First-principles data

compound & symmetry & system & theory & remark & result \\
\hline
bismuth tantalate & P-1 & - & DFT (r2SCAN) & - & energy of formation -2.42 eV/atom \\
GaGeO$_{2}$ & C2/m & nonmagnetic calculation & r²SCAN+rVV10 & - & density 4.74 g/cm³; cohesive energy 4.68 eV/atom \\
W$_{3}$SiN$_{5}$ & P-62m & - & DFT (r2SCAN) & - & calculated band gap 0.00 eV \\
AgGeIO$_{6}$ & P312 & - & hybrid DFT (HSE06) & - & calculated band gap 1.74 eV \\
WSn$_{2}$O$_{4}$ & P2$_{1}$/c & - & r²SCAN+rVV10 & - & energy of formation -1.61 eV/atom \\
HfMnF$_{6}$ & Fm-3m & - & the RPA on formation and cohesion (on r²SCAN's orbitals) & from α-Mn & formation energy by the RPA -3.55 eV per atom \\
Ra$_{4}$RbB$_{3}$N$_{6}$(211) & Im-3m & - & DFT (r2SCAN) & - & ionization energy 2.58 eV \\
VLuO$_{3}$ & Pnma & - & r²SCANh & - & volume 10.9 Å³/atom \\